Q: What does RPBE on rescaled r²SCAN geometries give for boron trapped by the scandium vacancy in ScAl (space group Pm-3m) (B coordinated by 4 Al and 3 Sc, vacancy formation energy included, B from B$_2$H$_6$ releasing H$_2$, removed Sc referenced to elemental Sc) (remark: not checked against measurements; a site further from the vacancy may bind it more)?
A: The solution energy without ZPE correction is 2.52 eV and the solution energy including r2SCAN zero-point energy is 2.16 eV.

Task: estimate the TASK on r²SCAN+rVV10 geometries result for the short-circuited TaN(111)/Pca2_1-Hf$_{0.5}$Zr$_{0.5}$O$_2$(001)/TaN(111) heterostructure with each electrode terminated by its Ta plane (8 cation planes thick, ordered alloy, rock-salt TaN strained to fit the film, abrupt single-domain model, polarization counted from cubic fluorite, with 1/2 O removed and 1/2 N added for each outermost cation at its top interface, polarized toward the top interface) (remark: the same calculation in HSE06 missed its lab check; an electrode reconstructed; a band edge is near the Fermi level in r2SCAN+rVV10, so carriers may spill into the film; electrons in the film probably pin an interface's barrier).
Answer: electron injection barrier at the electrode from which the polarization points away 1.20 eV, electron Schottky barrier height with polarization pointing toward the interface 0.16 eV, depth of the valence-band maximum below the electrode Fermi level (P away from the interface) 4.12 eV and hole Schottky barrier height with polarization pointing toward the interface 5.17 eV

Task: estimate the DFT (PBEsol) result for La_Ti in an amorphous-HfO$_2$ stack between TiN(001) electrodes carrying 5.2×10¹⁴ additional O per cm² (1.2 Å from the outermost atomic plane of the electrode at interface 1, coordinated by 5 N and 1 O, 8.6×10¹³ cm⁻²) (remark: one site in one model; includes a wider rearrangement of the stack; not checked against measurements).
Answer: formation energy E$_{form}$ at the metal electrode's Fermi level (chemical potentials from dhcp La and hcp Ti) -0.20 eV

Q: What does DD-r²SCAN + one-dimensional multiphonon theory with HSE06 coupling give for the gallium–vacancy complex ($\mathrm{Ga_{In}}$–$\mathrm{Vac_{In}}$) in bixbyite In$_2$O$_3$ (In sites: CN = 6 to O, d$_{avg}$ = 2.19 Å, and CN = 6 to O, d$_{avg}$ = 2.19 Å, M = 2 μB (q = +1), 1 μB (q = 0)) (remark: the same atoms are lower as another defect; other routes probably dominate; such values missed their lab check badly, and real capture can be far faster)?
A: The direct multiphonon electron capture cross-section at 300 K, charge state +1 is 1.9e-16 cm².

Q: What does r²SCAN ΔSCF on r²SCAN+rVV10 geometries give for a surface N atom (bonded to H and Si, and to W of the adsorbate; accepting an H bond from N, donating an H bond to N; level with the adsorbate-free surface's top heavy atom) beside the adsorbed product of the step N-W(NtBu)2(NMe2)* + NH3 → N-W(NtBu)2(NH2)* + HNMe2 (earlier: W(NtBu)2(NMe2)2 binds at N-H and loses NMe2 as HNMe2) on (0001) surface of β-Si$_3$N$_4$ with NH$_2$ and NH coverages of 6.0 and 6.0 nm⁻² (adsorption density 0.67 nm⁻²) (remark: its lab check passed, but had no case like this; the product may have lower forms)?
A: The N 1s binding energy (referenced to the vacuum level of the adsorbate-free surface, calibrated to one measured line) is 401.01 eV, the N 1s binding energy shift relative to the substrate peak is 0.59 eV, the N 1s BE shift from the substrate line (initial-state part only) is 0.70 eV and the screening component of the substrate-referenced nitrogen 1s binding-energy shift is -0.11 eV.

Q: What does r2SCAN meta-GGA give for diffusion of the interstitial B along the (112)[1-10] symmetric tilt grain boundary in C11b MoSi2 (remark: not checked against measurements)?
A: The defect segregation energy with respect to bulk MoSi$_2$ (negative = bound) is -1.33 eV.

Q: What does PBEsol on rescaled r²SCAN geometries give for the C_i-O_i defect pair in RuAl (space group Pm-3m) (CsCl prototype, 108 atoms in the defect-free supercell) (remark: not checked against measurements)?
A: The binding energy of the lowest-energy configuration found (positive = attractive) is -0.017 eV.

Q: What does LAK on r²SCAN geometries give for a Ga atom (bonded to 4 O; 2.86 Å from the defect) at interstitial H (charge +1; as a hydroxyl; nearest metals Ga at 2.3 Å, Ga at 2.4 Å, In at 2.8 Å, Ga at 2.9 Å and In at 3.0 Å) in amorphous 1:2:1 indium-gallium-zinc oxide (remark: such values missed their lab check; a learned potential made the glass; includes a lasting rearrangement of the glass)?
A: The ⁷¹Ga QCC (C_Q) is -14.7 MHz.

Task: estimate the r²SCAN+rVV10 result for a neutral Sn atom on In's site in clean InN(0001)-2×2 with In adatoms (1.30 nm² cell) (remark: this method missed its lab check; its electronic state is in doubt; the polar slab has an unscreened field).
Answer: segregation energy from the fifth atomic layer to a threefold top-layer site (negative if favourable) 0.10 eV

Q: What does ωB97M-V/SMD//B3LYP-D4 give for aq. H$_2$SO$_5$ oxidation of Si(GeH$_3$)$_2$(OH)-GeH$_3$ (Si-Ge bond, SiGe cluster model) (1 mol dm⁻³ preassociated etchant, 3 further water molecules treated explicitly, oxidation in more than one elementary step) (remark: this method missed its lab check)?
A: The electronic energy of the reactant complex relative to the isolated reactants is -44.4 kJ mol⁻¹, the E$_{el}$(TS1) − E$_{el}$(separated reactants) for Si–O bond formation with 2 H transfers is 18.4 kJ mol⁻¹, the E$_{elec}$ rel. to isolated reactants (INT, adduct) is 18.5 kJ mol⁻¹, the electronic energy of the second transition state relative to the separated reactants (Ge-O forms, Si-Ge breaks, O-O breaks and 2 H transfers) is 38.1 kJ/mol and the electronic energy change from the isolated reactants to the product complex is -506.4 kJ mol⁻¹.

Q: What does PBEsol on HSE06 geometries give for an osmium substitutional on germanium in rutile GeO$_2$ (charge +1, spin 3/2, about D2h symmetry, nucleus: Ge with 6 O at 1.84 to 1.91 Å, 2.94 Å from the atom with the most spin, mean of 2 alike) (remark: the ground state is unsure; not a gapped ground state in this method)?
A: The germanium-73 quadrupole coupling constant (QCC) is 13.0 MHz and the Voronoi atomic spin population ρ is 0.018 electrons.

Q: What does harmonic transition-state theory on optB88-vdW//rev-vdW-DF2 give for the formation of cyclo[CCHCHCHCH]* and H* from a chemisorbed Cp ligand on Cu(111) (remark: the same calculation in rev-vdW-DF2 missed its lab check on barriers)?
A: The lg(k$_{fwd}$/s⁻¹) at 200 °C is -5.9, the lg(k$_{fwd}$/s⁻¹) at 300 °C is -2.6, the lg(k$_{fwd}$/s⁻¹) at 400 °C is -0.3 and the log10 of the site-normalized backward rate constant in s⁻¹ at unit coverages, 300 °C is 7.3.

Task: estimate the RPBE//rev-vdW-DF2 result for CO on the Al/Ni-terminated (110) surface of NiAl at an initial Al(CH$_3$) coverage of 4.3 nm⁻² (simulation cell of 0.94 nm² in the surface plane) (remark: the same calculation in rev-vdW-DF2 missed its lab check on clean surfaces).
Answer: adsorption energy, with more negative values meaning stronger binding -0.89 eV and weakening of adsorption relative to the clean surface (positive if weaker) 0.03 eV

Task: estimate the TASK on r²SCAN geometries result for diamond (space group Fd-3m) doped with 1.56 at.% substitutional thallium on carbon sites (2.8×10²¹ atoms/cm³) (without spin-orbit coupling, periodic arrangement of neutral dopant atoms, undoped bulk r2SCAN cell dimensions) (remark: not checked against measurements).
Answer: host-core-aligned shift of the conduction band minimum (CBM) with doping 0.041 eV, CBM spectral weight 86 %, proportion of the CBM wavefunction residing on Tl 2.9 % and CBM spin splitting (minority − majority) 0.024 eV

Q: What does HSE06 hybrid DFT give for a technetium substitutional on zirconium in monoclinic ZrO$_2$ (charge +2, spin 1/2, about C1 symmetry, nucleus: Zr with 7 O at 2.04 to 2.27 Å, 3.44 Å from the atom with the most spin) (remark: hardly checked against measurements for such a metal; the isotropic part lacks core polarization)?
A: The Zr-91 spin-dipolar hyperfine constant A$_{dip}$ (A∥ = A$_{iso}$ + 2A_dip) is -1.84 MHz.

Q: What does B2GP-PLYP-D3(BJ)//ωB97X-D3(BJ) give for vapor-phase BCl$_2$(NC$_4$H$_8$) splitting into neutral BCl$_2$ and NC$_4$H$_8$ fragments (ligand: pyrrolidino) (remark: not checked against measurements)?
A: The energy required to break the bond at T = 0 K is 5.39 eV.